Computed values

## Pb2LaNbO6 (No. 12), +1% biaxial strain in the (010) plane, other dimensions held
DFT-PBE results
energy relative to the unstrained cell: 1.607 meV/atom
mean in-plane stress, positive in tension: 1.922 GPa

## GeSi3 (Imm2), +1.5% biaxial strain in the (010) plane, other dimensions held
SevenNet-0 (machine-learned potential) results
energy relative to the unstrained cell: 5.258 meV/atom
mean in-plane stress, positive in tension: 2.540 GPa

## Zn3PbSn2P6 (No. 115), -2.4% biaxial strain in the (100) plane
DFT-PBE results
energy relative to the unstrained cell: 11.62 meV/atom
mean in-plane stress, positive in tension: -3.252 GPa

## Hf3NbS8 (No. 10), +1.5% uniaxial strain along [010]
PBE+D3(BJ) results
energy relative to the unstrained cell: 1.967 meV/atom
uniaxial stress, positive in tension: 2.076 GPa

## ordered Sc0.5Ga0.5N (No. 123), +0.5% biaxial strain in the (100) plane
DFT-PBE results
energy relative to the unstrained cell: 0.677 meV/atom
mean in-plane stress, positive in tension: 2.153 GPa

## Ga2AlAs2Sb (No. 8), -0.75% uniaxial strain along [001]
DFT-PBE results
energy relative to the unstrained cell: 0.358 meV/atom
uniaxial stress, positive in tension: -0.488 GPa

## ordered SnSe1.25S0.75 (No. 8), +1.5% uniaxial strain along [001]
PBE+D3(BJ) results
energy relative to the unstrained cell: 0.429 meV/atom
uniaxial stress, positive in tension: 0.367 GPa

## wurtzite GaN, +0.75% biaxial strain in the (0001) plane
PET-OMat-S (machine-learned potential) results
energy relative to the unstrained cell: 1.707 meV/atom
mean in-plane stress, positive in tension: 3.063 GPa

## TaNbP2 (Pc), +1.5% biaxial strain in the (001) plane
DFT (LDA) results
energy relative to the unstrained cell: 8.908 meV/atom
mean in-plane stress, positive in tension: 6.313 GPa

## kalsilite (KAlSiO4) (No. 173), +2% biaxial strain in the (0001) plane, other dimensions held
DFT-PBEsol results
energy relative to the unstrained cell: 3.755 meV/atom
mean in-plane stress, positive in tension: 2.289 GPa

## ordered In0.5Ga1.5O3 (No. 8), +0.8% uniaxial strain along [001]
PET-OMat-S (machine-learned potential) results
energy relative to the unstrained cell: 0.529 meV/atom
uniaxial stress, positive in tension: 1.682 GPa

## LiScCoH5 (No. 129), +1.5% biaxial strain in the (001) plane
DFT-PBE results
energy relative to the unstrained cell: 1.392 meV/atom
mean in-plane stress, positive in tension: 2.013 GPa

## α-SnS (Pnma), -1.2% biaxial strain in the (100) plane
rVV10 results
energy relative to the unstrained cell: 1.950 meV/atom
mean in-plane stress, positive in tension: -1.029 GPa

## L12 FePd3 (No. 221), +2.4% biaxial strain in the (110) plane, other dimensions held
MACE-MPA-0 (machine-learned potential) results
energy relative to the unstrained cell: 20.05 meV/atom
mean in-plane stress, positive in tension: 8.499 GPa

## ordered Hg0.5Zn0.5Te (No. 115), -3% uniaxial strain along [001]
Stillinger-Weber (force field) results
energy relative to the unstrained cell: 3.287 meV/atom
uniaxial stress, positive in tension: -1.114 GPa

## ordered Sn0.75Si0.25O2 (No. 148), +1% uniaxial strain along [11-20]
rigid-ion Morse (force field) results
energy relative to the unstrained cell: 0.901 meV/atom
uniaxial stress, positive in tension: 2.803 GPa

## 4H-SiC, +1% biaxial strain in the (10-10) plane
Tersoff (force field) results
energy relative to the unstrained cell: 3.552 meV/atom
mean in-plane stress, positive in tension: 5.542 GPa

## ordered Hg0.5Zn0.5S0.5Te0.5 (No. 156), +0.75% biaxial strain in the (0001) plane
DFT-PBEsol results
energy relative to the unstrained cell: 0.784 meV/atom
mean in-plane stress, positive in tension: 0.751 GPa

## SnSi11 (C222), -0.75% biaxial strain in the (001) plane
PET-MAD-S 1.6 (machine-learned potential) results
energy relative to the unstrained cell: 0.943 meV/atom
mean in-plane stress, positive in tension: -1.216 GPa

## ordered W0.25Mo0.75 (No. 10), +3% uniaxial strain along [100]
EAM (force field) results
energy relative to the unstrained cell: 13.06 meV/atom
uniaxial stress, positive in tension: 8.637 GPa

## zinc-blende AlN, +1.6% biaxial strain in the (001) plane
DFT-r2SCAN results
energy relative to the unstrained cell: 4.748 meV/atom
mean in-plane stress, positive in tension: 4.456 GPa

## HfNbSi2O8 (No. 3), -2.4% uniaxial strain along [100]
DFT-PBE results
energy relative to the unstrained cell: 3.087 meV/atom
uniaxial stress, positive in tension: -3.486 GPa

## FePd2Pt (No. 47), +0.8% uniaxial strain along [010]
SevenNet-l3i5 (machine-learned potential) results
energy relative to the unstrained cell: 0.484 meV/atom
uniaxial stress, positive in tension: 1.332 GPa

## CdHgZnS3 (No. 156), -1.2% biaxial strain in the (0001) plane
DFT-PBEsol results
energy relative to the unstrained cell: 2.396 meV/atom
mean in-plane stress, positive in tension: -1.256 GPa

## SrZrO3 (No. 62), +1.5% uniaxial strain along [010], other dimensions held
DFT-PBEsol results
energy relative to the unstrained cell: 2.542 meV/atom
uniaxial stress, positive in tension: 4.061 GPa

## WMoSi2C4 (P3m1), +0.5% biaxial strain in the (0001) plane
PET-OMAD-S (machine-learned potential) results
energy relative to the unstrained cell: 0.664 meV/atom
mean in-plane stress, positive in tension: 1.867 GPa

## ordered InTe0.75S0.25 (No. 65), -0.8% biaxial strain in the (001) plane
DFT-PBE results
energy relative to the unstrained cell: 0.684 meV/atom
mean in-plane stress, positive in tension: -0.419 GPa

## GaAlAs2 (P-4m2), -3% biaxial strain in the (001) plane
DFT-PBEsol results
energy relative to the unstrained cell: 15.45 meV/atom
mean in-plane stress, positive in tension: -3.703 GPa

## Heusler Co2MnGa, +1.5% uniaxial strain along [110]
MACE-MPA-0 (machine-learned potential) results
energy relative to the unstrained cell: 2.024 meV/atom
uniaxial stress, positive in tension: 3.669 GPa

## FePtNi2 (No. 187), +2.4% uniaxial strain along [1-100]
MACE-MPA-0 (machine-learned potential) results
energy relative to the unstrained cell: 4.065 meV/atom
uniaxial stress, positive in tension: 4.412 GPa

## HfTiN2 (P4/mmm), -0.8% uniaxial strain along [110]
PET-OMat-S (machine-learned potential) results
energy relative to the unstrained cell: 1.037 meV/atom
uniaxial stress, positive in tension: -3.877 GPa

## KCrS2 (No. 166), -2.4% biaxial strain in the (0001) plane
SevenNet-0 (machine-learned potential) results
energy relative to the unstrained cell: 8.341 meV/atom
mean in-plane stress, positive in tension: -2.753 GPa